DFT results

Na4SrSi2Te6 (C2) | r²SCAN+rVV10 shifted to the HSE06 gap | index of refraction at 589 nm for light polarized perpendicular to the ab-plane 2.48 | refractive index along the a axis at 589 nm 2.69 | nb(589 nm) 2.70
C11H13N5NiOS4 (P2_1) | r²SCAN+rVV10 | density of states effective mass for electrons 5.7 m_e | effective density of states in the conduction band at 300 K 3.4e+20 cm⁻³ | energy of the next conduction band above the lowest one 0.01 eV | mh* 20 m_e | mdh* 12 m_e | effective density of states in the valence band at 300 K 1e+21 cm⁻³
C10H11Cl4GaN2 (Cmc2_1) | r²SCAN+rVV10 | ΔEf -0.32 eV/atom
FeRh3Ga4 (P4/mmm) | r2SCAN | slope of ln(magnetic moment) vs. ln(volume) 1.72 | bulk modulus of elasticity 177 GPa
AgGaTeS (I2_12_12_1) | r²SCAN+rVV10 | density 5.55 g/cm^3
LiMg4Fe2H13 (P6_3/mmc) | r²SCAN + spin-orbit coupling | energy separation of the spin-split valence bands 0.00 meV | k-linear spin-splitting coefficient of the valence band 0.00 eV Å | SOC-induced conduction-band spin splitting 0.00 meV | conduction-band spin-splitting constant α 0.00 eV Å
EuIn2 (P6_3/mmc) | r2SCAN | spontaneous magnetization 0.97 T | spin polarization ratio at the Fermi level 58 %
SrCrTeO6 (P312) | r2SCAN | mean Bader atomic volume of strontium 17.7 Å³ | mean Bader atomic volume of chromium 6.8 Å³ | mean Bader atomic volume of tellurium 8.7 Å³ | mean Bader atomic volume of oxygen 14.9 Å³